Calculated properties

Within transition-state theory on rev-vdW-DF2//r2SCAN+rVV10, the reaction O-H* + WCl5 → O-WCl4* + HCl on amorphous SiO2 surface bearing 4.1 OH groups per nm² (1.45 nm² cell, gas at 10 Pa) (remark: this method missed its lab check on sticking probabilities; a lower path may exist; one patch of a glass that a learned potential made; the saddle may be that of another motion; the slab has a lower form) is found to have a log10(net TOF / s⁻¹) at 150 °C, without competing reactions of 3.5, a log10(net TOF / s⁻¹) at 250 °C, without competing reactions of 2.7, a log10(net TOF / s⁻¹) at 350 °C, without competing reactions of 2.2 and a log10(net TOF / s⁻¹) at 450 °C, without competing reactions of 1.9.